Compound, Space group, Method, DOS at E_F [per eV per atom]
CaRh2GeSi, P4/nmm, r2SCAN meta-GGA, 0.40
CaIrSiN, P4/nmm, r2SCAN meta-GGA, 0.14
monoclinic NiFe3P8, "P2/m, monoclinic", r2SCAN meta-GGA, 0.13
orthorhombic Rh3LaBP, "Cmcm, orthorhombic", r2SCAN meta-GGA, 0.32
tetragonal ZnPdNiMg, "I-4m2, tetragonal", r2SCAN meta-GGA, 0.24
monoclinic Ti4HfTe8, "C2, monoclinic", r²SCAN+rVV10, 0.49
orthorhombic SnZr3, "Cmcm, orthorhombic", r2SCAN meta-GGA, 0.69
tetragonal Bi2ZnCa, "P4/nmm, tetragonal", r²SCAN+rVV10, 0.17
tetragonal MgLaCa14, "P4/mmm, tetragonal", r2SCAN meta-GGA, 0.88
VNiRhIr, Pmmm, r2SCAN meta-GGA, 0.61
KMn8O16, P-1, r²SCAN+U, 0.19
Mn3Si, Fm-3m, r2SCAN meta-GGA, 0.52
C36 NbZn2, P63/mmc, r2SCAN meta-GGA, 0.28
monoclinic Zn3Nb2Y4C3, "C2/c, monoclinic", r2SCAN meta-GGA, 0.50
cubic CuPd12La4, "Im-3m, cubic", r2SCAN meta-GGA, 0.22
LaY2AlN, P4/mmm, r2SCAN meta-GGA, 0.41
hexagonal SnCuTi, "P63/mmc, hexagonal", r2SCAN meta-GGA, 0.36
rhombohedral BiPd4Mg2Sb, "R-3m, rhombohedral", r2SCAN meta-GGA, 0.32
CaLa3As4, Pm-3m, r²SCAN+rVV10, 0.65
rhombohedral AlV7, "R-3m, rhombohedral", r2SCAN meta-GGA, 1.19
cubic Ti2ZnSe4, "Fd-3m, cubic", r2SCAN meta-GGA, 0.44
CaAgSi2, Pnma, r2SCAN meta-GGA, 0.28
hexagonal Ir9La2B6, "P6/mmm, hexagonal", r2SCAN meta-GGA, 0.22
ScNi5Al7, Imm2, r2SCAN meta-GGA, 0.35